Calculations on Sc3O (P-3m1) with SCAN yield a crystallographic density D$_x$ of 3.31 g/cm3 and a total density of states (TDOS) at E$_F$ of 0.42 per eV per atom.